DFT results

Task: estimate the PBEsol result for Ba3Cr2S6 (I4/mmm).
Answer: elastic constant C13 29.42 GPa, elastic constant C33 98.91 GPa, elastic constant C44 19.34 GPa, largest spin moment on one atom 2.564 μB, Poisson's ratio (Hill average) 0.289 and longitudinal speed of sound in a polycrystal 4.615 km/s

Q: What does PET-OMat-S (machine-learned potential) give for trigonal KRhTe2 (P-3m1)?
A: The lowest optical phonon at the zone centre (negative if imaginary) is 83.17 cm⁻¹.

Task: estimate the PET-OMAD-S (machine-learned potential) result for CaMg2S3 (Immm) (remark: without LO-TO splitting).
Answer: top optical phonon 324 cm⁻¹

Task: estimate the PET-OMat-S (machine-learned potential) result for Pb2LaS3 (P-3m1).
Answer: volume 27.6 Å³ per atom

Q: What does r2SCAN-L give for SnTaS3Se (P3m1) (remark: doubtful: it includes the strain energy of another functional's geometry)?
A: The energy of formation is -0.74 eV per atom.

Q: What does BLYP give for orthorhombic K2PdSe2 (Cmc2_1) (remark: doubtful: it includes the strain energy of another functional's geometry)?
A: The energy of formation is -0.94 eV per atom.

Q: What does N12 give for Cs2YbCl4 (I4/mmm) (at 1.5 GPa)?
A: The volume is 32.4 Å³ per atom.

Task: estimate the HSE06 result for cubic BeZn3S4 (P-43m).
Answer: mean electron mass 0.24 electron masses

Task: estimate the PBEsol result for tetragonal Ni2CuAuSn8 (I4/mmm).
Answer: density of states within about 0.4 eV of the Fermi level 0.430 states/eV per atom, shear modulus (Hill average) 13.85 GPa, Young's modulus (Hill average) 39.41 GPa, highest zone-centre vibration of the computed cell 169.3 cm⁻¹, energy of mixing from NiCuSn4 and NiAuSn4 in the P4/mmm structure 3.328 meV/atom and Poisson's ratio (Hill average) 0.423

Q: What does rSCAN give for cubic YScCdAg (F-43m)?
A: The energy of formation is -0.33 eV per atom.

Task: estimate the r2SCAN result for orthorhombic Sn2Si3 (Imm2) (pressure: 4.5 GPa) (remark: without LO-TO splitting).
Answer: top optical phonon 473 cm⁻¹

Q: What does HSE06+D3 give for HfAs2O6F2 (P-3m1)?
A: The lowest optical phonon at the zone centre (negative if imaginary) is -43.40 cm⁻¹.

Q: What does PET-OMat-S (machine-learned potential) give for Ag2HgSiS2Se2 (Fmm2) (remark: without LO-TO splitting)?
A: The top optical phonon is 460 cm⁻¹.

Task: estimate the LDA result for cubic NaIn2GaF6 (Fm-3m).
Answer: mean electronic relative permittivity 3.600, long-wavelength refractive index (mean over directions) 1.897 and birefringence (extraordinary less ordinary index) 0.000

Q: What does r2SCAN give for tetragonal W4Cu (I4/mmm)?
A: The resistivity times mean free path, ρλ (along c) is 14.97 10⁻¹⁶ Ω m².

Task: estimate the r2SCAN result for monoclinic CaCdAg4S4 (C2/m).
Answer: mean electron mass 0.10 electron masses